First-principles data

LDA predicts that CrCaF5 (C2/c) has a largest atomic spin magnetic moment of 2.943 Bohr magnetons.
r2SCAN+D4 predicts that a two-dimensional (2D) nanosheet of CuSO4 (P21/m) (1L) (remark: not the ground state) has a largest atomic spin magnetic moment of 0.670 Bohr magnetons.
PBEsol gives the (110) face of thortveitite-type Mn2As2O7 (d_slab = 15.7 Å) (remark: not the ground state; doubtful: the result may have an error that comes from the set-up or the analysis) a largest atomic spin magnetic moment of 4.295 Bohr magnetons.
r2SCAN-L gives GdH2O2Cl (P21/m) a largest atomic spin magnetic moment of 6.757 Bohr magnetons.